First-principles data

With r2SCAN with HSE06 band edges, we obtain for AlGaN$_2$(000$\bar{1}$) with a ScIr overlayer (remark: this method failed its lab check) an E$_c$ − E$_F$ at the interface of 1.22 eV and an E$_F$ − E$_v$ at the interface of 2.96 eV.
Calculations on SrZnO$_2$(100)/LuNbO$_4$(010) with r2SCAN+rVV10 yield a work of separation (WoS) of 1.14 J/m2, a d$_{min}$ (film–substrate) of 2.09 Å and a dipole-induced potential shift at the interface of -2.32 eV.
Calculations on WP$_2$(010)/CuGaS$_2$(101) with r2SCAN+rVV10 yield a d$_{min}$ (film–substrate) of 2.17 Å and a dipole-induced potential shift at the interface of 0.26 eV.
Calculations on hydrogen interstitial at the TiSi(001)/Si(111) interface (0.49·10¹⁴ at./cm²) with r2SCAN (remark: the contact is strongly strained; an idealized interface; this method failed its lab check) yield a ΔE$_{seg}$ (bulk Si → interface) of -1.47 eV and a segregation energy from bulk TiSi of -0.01 eV.
With r2SCAN+rVV10, we obtain for Fd-3m YPt2(110) on Fm-3m Cs2ZrCl6(110) a d$_{min}$ (film–substrate) of 2.82 Å and a dipole-induced potential shift at the interface of 0.41 eV.
Calculations on SiGe(001) with a EuSi$_2$ overlayer with r2SCAN with HSE06 band edges yield an E$_c$ − E$_F$ at the interface of 0.80 eV and an E$_F$ − E$_v$ at the interface of 0.23 eV.
With r2SCAN+rVV10, we obtain for YGe(010)/CsGeI$_3$(11$\bar{2}$0) a d$_{min}$ (film–substrate) of 2.41 Å and a dipole-induced potential shift at the interface of -2.23 eV.
With r2SCAN+rVV10, we obtain for TaSi$_2$(10$\bar{1}$1)/InNbO$_4$(010) a d$_{min}$ (film–substrate) of 1.70 Å and a dipole-induced potential shift at the interface of 0.71 eV.